* Lu2ScAlO6 (I4/m), at 4 GPa: GGA-PBE conduction-band effective mass 0.89 mₑ